First-principles data

## the reaction HCHO* → CH2* + O* on Si-terminated NiSi2(111)
harmonic transition-state theory on RPBE//rev-vdW-DF2 results
log10 k_f(200 °C) in s⁻¹: 2.9
log10 k_f(300 °C) in s⁻¹: 4.8
log10 k_f(400 °C) in s⁻¹: 6.1
log₁₀(k_−1/s⁻¹), reverse step, per site with θ = 1 for each reacting adsorbate, T = 300 °C: 4.4
common logarithm of the reaction probability per molecule striking the surface from the gas at 300 °C: -5.2

## β-Si3N4 (space group P63/m), Si on N's site next to interstitial O, charge 0, spin 1/2, on the N site with 3 Si at a mean 1.74 Å, about C1 symmetry, nucleus: Si with 1 O at 1.65 Å and 3 N at 1.70 to 1.81 Å, 2.64 Å from the atom with the most spin
hybrid DFT (HSE06) results
remark: this charge is never the stable one; the isotropic part lacks core polarization
smallest-magnitude principal value of the ²⁹Si hyperfine tensor: 0.35 MHz
middle principal silicon-29 HFC value by magnitude: 7.93 MHz
largest-magnitude principal value of the ²⁹Si hyperfine tensor: 8.43 MHz

## rock salt AlN with Ti on 4.17% of the cation sites and C on 4.17% of the anion sites, stress-free, one quasi-random Al46Ti2C2N46 cell
HSE06 on r²SCAN+rVV10 geometries results
remark: the same calculation in r2SCAN+rVV10 missed its lab check
energy relative to the wurtzite phase: 272.8 meV per formula unit

## Ti(CH3)Cl3 + SiH4 → Ti(SiH3)Cl3 + CH4 (silylation, gas phase)
ωB97M-V//ωB97X-D3(BJ) results
remark: not checked against measurements
ΔH of reaction at 298 K: -1.2 kJ mol⁻¹
free enthalpy of reaction Δ_rG at 100 °C and 1 bar: -1.0 kJ mol⁻¹
free enthalpy of reaction Δ_rG at 200 °C and 1 bar: -0.2 kJ mol⁻¹
free enthalpy of reaction Δ_rG at 300 °C and 1 bar: 0.9 kJ mol⁻¹
free enthalpy of reaction Δ_rG at 400 °C and 1 bar: 2.1 kJ mol⁻¹

## amorphous indium gallium zinc oxide with an atomic ratio of In:Ga:Zn = 5:1:3, O atom (bonded to 3 In and 1 Zn at 1.99 to 2.27 Å), quenched, defect-free, sample ID 1
LAK on r²SCAN geometries results
remark: such values missed their lab check; a learned potential made the glass
¹⁷O C_Q: -2.23 MHz

## the aqueous reaction HBr + In(OH)2(NH2)(H2O) → NH3 + InBr(OH)2(H2O), undissociated molecules at 1 mol/L in pure water, no explicit solvent
ωB97M-V/C-PCM//B3LYP-D4 results
remark: checked against only a few measurements
ΔG at 25 °C: -68.1 kJ mol⁻¹

## planar-constrained hexagonal h-GaN with 4.17% of the cations replaced by Zn and 2.08% by Ta, zero external stress, random alloy modelled by one Ga45Zn2TaN48 SQS
HSE06 on r²SCAN+rVV10 geometries results
remark: not checked against measurements
valence band edge relative to the wurtzite VBM, with levels aligned at the anions: 0.36 eV
CBM relative to wurtzite CBM (aligned at the anions): -0.01 eV

## formation of the CClI⁺/Br⁻ ion pair in electron collisions with free CClBrI molecules
ωB97M-V//ωB97X-D3(BJ) results
remark: not checked against measurements
thermodynamic threshold (T = 0 K): 7.67 eV

## anatase TiO2, (112) film at 0% biaxial strain, space group I41/amd
r²SCAN+rVV10 results
remark: not checked against measurements
mean bond distance around Ti: 1.945 Å
shortest Ti bond length: 1.929 Å
Ti-site ECoN: 6
maximum displacement d_max of Ti from its ideal site: 0.00 Å
maximum displacement d_max of O from its ideal site: 0.00 Å

## *CH3CHCH → *CH3CCH + *H on the Hf/N-terminated HfN(100) facet
harmonic transition-state theory on optB88-vdW//rev-vdW-DF2 results
remark: the same calculation in rev-vdW-DF2 missed its lab check on barriers; the program warned about an electronic state
log10 k_f(200 °C) in s⁻¹: 3.2
log10 k_f(300 °C) in s⁻¹: 4.8
log10 k_f(400 °C) in s⁻¹: 6.0
log₁₀(k_−1/s⁻¹), reverse step, per site with θ = 1 for each reacting adsorbate, T = 300 °C: 5.5

## Mo atom inserted into amorphous GeO2, net charge 0, mean of the cells
DD-PBE0 on r²SCAN geometries results
remark: not checked against measurements; a learned potential made the glass; a saddle is unconfirmed; a lower path may be missing
migration barrier over 10 Å from the lowest-energy site: 8.22 eV

## gas-phase dissociation TiMe3 → TiMe2 + CH3
PBE0-D3(BJ)//ωB97X-D3(BJ) results
remark: not checked against measurements
BDE at 0 K: 2.67 eV

## 180° domain wall parallel to (31-40) in SiC (wurtzite, P6_3mc), IDB* inversion domain boundary, kinks every 3½ unit cells, wall step by motion of these kinks, biaxial strain of +2% normal to the c axis
r²SCAN+rVV10 results
mean Si bond length inside a domain: 1.908 Å
mean Si bond length at the domain wall: 1.900 Å
Si mean bond length (moving domain wall, transition state): 1.897 Å

## Y3Cu4Ge4 (space group Immm), r2SCAN structure, axes a < b < c
DFT-PBEsol results
G/A (ballistic) across (001): 0.186 ×10¹⁵ S/m²
G/A (ballistic) across (100): 0.290 ×10¹⁵ S/m²
G/A (ballistic) across (010): 0.222 ×10¹⁵ S/m²
G/A (ballistic) across (110): 0.289 ×10¹⁵ S/m²
G/A (ballistic) across (101): 0.287 ×10¹⁵ S/m²
G/A (ballistic) across (011): 0.226 ×10¹⁵ S/m²

## reaction Ru(tmm)(CO)3* + O* → Ru(tmm)(CO)2* + CO2* on Ru(10-15), tmm: trimethylenemethane
harmonic transition-state theory on RPBE//rev-vdW-DF2 results
remark: the path may rise further; only an estimate, as no saddle converged
log10 k_fwd (s⁻¹ per site, unit coverages) at 200 °C: -2.0
log10 k_fwd (s⁻¹ per site, unit coverages) at 300 °C: 0.7
log10 k_fwd (s⁻¹ per site, unit coverages) at 400 °C: 2.5
log₁₀(k_−1/s⁻¹), reverse step, per site with θ = 1 for each reacting adsorbate, T = 300 °C: 3.3

## beta-gallium sesquioxide, F_i defect, charge -1, defect conc. 1E20 cm-3, w/o free-carrier scattering
r²SCAN + T-matrix and Boltzmann transport results
remark: this method missed its lab check on dopants that give free carriers; the defect's scattering is probably a little low; the longest shear waves are probably too slow
average inverse phonon lifetime due to defects at 1 THz: 0.27 ns⁻¹